Calculated properties

Calculations on Ta$_{4}$AlGe (#97) with optB88-vdW yield an average DOS within approximately ±0.4 eV of the Fermi level of 0.630 states/eV per atom.
Calculations on Pt2AgAu5 (I4/mmm) with GGA-PBEsol yield an average DOS within approximately ±0.4 eV of the Fermi level of 0.445 states/eV per atom.
Calculations on NbFeIr$_{6}$ (#187) with r2SCAN+SOC (remark: not the ground state) yield an average DOS within approximately ±0.4 eV of the Fermi level of 0.674 states/eV per atom, a largest local spin magnetic moment μ$_{spin}$ of 3.225 μ_B, a maximum magnitude of the site-projected orbital moment of 0.103 μ_B and a mixing enthalpy with respect to P63/mmc NbIr$_{3}$ and P63/mmc FeIr$_{3}$ of 26.44 meV per atom.
With HSE, we obtain for Fe2CoB2 (P2/m) an average DOS within approximately ±0.4 eV of the Fermi level of 0.277 states/eV per atom and a spin polarization near the Fermi level of -48.30 %.
Calculations on NbNi2 (Cmcm) with TASK yield an average DOS within approximately ±0.4 eV of the Fermi level of 0.548 states/eV per atom.
With r²SCAN, we obtain for MgMnNi4Au2N2 (#139) (remark: not the ground state) an average DOS within approximately ±0.4 eV of the Fermi level of 0.499 states/eV per atom, a spin polarization near the Fermi level of -3.70 %, a maximum zone-centre vibrational frequency of the computational cell of 629.9 cm-1, a largest local spin magnetic moment μ$_{spin}$ of 3.225 μ_B and a mixing enthalpy with respect to P4/mmm MgNi$_{2}$AuN and P4/mmm MnNi$_{2}$AuN of -28.07 meV per atom.
Calculations on Y2In2Se (C2/m) with GGA-PBEsol yield an average DOS within approximately ±0.4 eV of the Fermi level of 0.289 states/eV per atom and a maximum zone-centre vibrational frequency of the computational cell of 208.4 cm-1.
With r2SCAN+SOC, we obtain for Ti$_{5}$Si (#65) an average DOS within approximately ±0.4 eV of the Fermi level of 1.141 states/eV per atom.